Computed values

compound	symmetry	method	mean atomic volume [Å3/atom]
KPd5As3	Cmcm	r²SCAN	18.7
Sc$_{2}$TeO$_{6}$ (scandium tellurate)	P4$_{2}$/mnm	r²SCAN	11.8
Ag$_{3}$SnTe$_{3}$	R-3	r²SCAN	27.7
CuMg$_{2}$InS$_{4}$	I-42m	r²SCAN	21.9
Pd$_{7}$Zn	Fm-3m	r²SCAN	14.7
Rb$_{4}$Fe$_{2}$O$_{5}$	C2/c	r2SCAN+U	19.9
MgAu$_{2}$Ga$_{2}$	P-3m1	r2SCAN+rVV10	18.4
InSI (indium sulfide iodide)	P2$_{1}$/c	HSE	38.4
InGeSe	R-3m	r²SCAN	28.2
Ti$_{2}$MoTl	P4/mmm	r²SCAN	17.6
Dy$_{5}$Se$_{7}$	C2/m	r²SCAN	25.8
La$_{2}$LuSe$_{3}$	P-3m1	r²SCAN	26.2